CsYCu2OI4 (Pmma) / PBEsol / magnetization M 0.00 μB/atom
HgCdTeSe (R3m) / r2SCAN+rVV10 / magnetization M 0.00 μB/atom
CaSc2ThHfN5 (Cm) / r²SCAN / magnetization M 0.00 μB/atom
Na3SF (Pnma) / r²SCAN / magnetization M 0.00 μB/atom